Calculated properties

compound	case	functional	Voronoi spin population of the atom [electrons]
4H-SiC	O_i–Ga_Si center, 4H polytype, charge 0, spin 1/2, on the quasi-cubic site of Si, about Cs symmetry, nucleus: Si with 1 O at 1.65 Å and 3 C at 1.84 to 1.85 Å, 2.63 Å from the atom with the most spin	DD-PBE0 on HSE06 geometries	0.015